Within HSE06+D3(BJ), V₅S₄Se₆ [P3m1] is found to have a calculated Eg of 0.0 eV. Within rev-vdW-DF2, AuSnBi [I4mm] is found to have a DOS within ~0.2 eV of EF of 0.423 states/eV per atom. Within LDA, KBaHgSb [P-43m] is found to have a cell volume per atom of 32 A^3/atom. Within r²SCAN, TiV₃C₃ [R3m] (ε_biax = +1.5% in the (0001) plane) is found to have a length of lattice vector a of 3.015 Å, a cell parameter along the c axis of 27.79 Å, a density of 5.390 g/cm^3, a mean nearest-neighbor separation of 2.046 Å, a shortest bond length from V to its first coordination sphere of 1.976 Å and a maximum distance from V to its first-shell neighbors of 2.160 Å. Within PBEsol+D3, Ga₂S₃ [I4₁md] (uniaxially strained by -2% along [001]) is found to have a mh* (harmonic average over directions) of 0.683 m₀. Within HSE06, CaSrSTe [R3m] is found to have a calculated Eg of 2.3 eV. A freestanding sheet of ZrSnSe₄ (under an in-plane biaxial strain of +0.5%) was studied in r²SCAN, where its mean nearest-neighbor separation equals 2.699 Å, its thickness between the outermost atoms equals 3.134 Å, its shortest bond length from Zr to its first coordination sphere equals 2.697 Å and its maximum distance from Zr to its first-shell neighbors equals 2.754 Å. AgNi8CuSn2 [P3m1] was studied in PET-OMat-S (machine-learned potential), where its ΔHf equals 0.0 eV/atom.